Compound	Space group	Method	Lowest zone-centre optic mode frequency (negative when imaginary) [cm-1]
Au₂Cu₃	R3̄m, #166	SevenNet-l3i5 (machine-learned potential)	45.15
Mn₂Mo₂Cr₃Ru	Pmmm, #47	MACE-MPA-0 (machine-learned potential)	81.82